{"formula": "VHfTaS6", "sg": "P3m1", "case": "on the lattice of VHfTaSe6", "xc": "LDA", "magnetic moment [μB/atom]": 0.12}
{"formula": "Rb₅PI₂", "sg": "P4/mmm", "case": "at 1 gigapascals", "xc": "PBE+D3", "calculated smallest direct gap [eV]": 1.094}
{"formula": "S", "sg": "P3121", "xc": "HSE06", "calculated band gap [eV]": 2.93, "lab value": "S (orthorhombic, Fddd): band gap = 2.6 eV"}
{"formula": "Pt5AgCu3Al3", "sg": "P2/m", "xc": "PBEsol", "lattice constant a [Å]": 5.573, "lattice constant b [Å]": 3.563, "lattice constant c [Å]": 8.745, "density [g/cm³]": 13.58, "mean distance to the nearest neighbour [Å]": 2.622, "β of the conventional cell [°]": 107.4}
{"formula": "Ti₃Mo₂Cu₅", "sg": "P3m1", "case": "at 15 gigapascals", "xc": "r²SCAN", "calculated band gap [eV]": 0.00}
{"formula": "RbAuC2N2", "sg": "R-3", "case": "-1.6% biaxial strain in the (0001) plane", "xc": "PBE", "energy relative to the unstrained cell [meV/atom]": 0.581, "mean in-plane stress, positive in tension [GPa]": -0.141}
{"formula": "Rb₃Lu₂P₃", "sg": "R3̄m", "xc": "PET-OMAD-S (machine-learned potential)", "volume [Å³/atom]": 38.8}
{"formula": "AgCuSc2S4", "sg": "I-4", "xc": "HSE03", "calculated band gap [eV]": 2.17}
{"formula": "GeSi₉", "sg": "Cm", "case": "at 6 gigapascals", "xc": "PBEsol", "longest distance from Si to its first shell of neighbours [Å]": 2.358, "change in volume [%]": -5.635}
{"formula": "BiSbS₃", "sg": "R3m", "xc": "PBEsol", "calculated band gap [eV]": 0.29}
{"formula": "IrCu₂Al", "sg": "R3m", "xc": "PET-OMat-S (machine-learned potential)", "volume [Å³/atom]": 13.1}
{"formula": "GeSn₂N₄", "sg": "P2₁/m", "case": "[100]–[010] shear strain: +5.4%", "xc": "AM05", "calculated band gap [eV]": 0.67}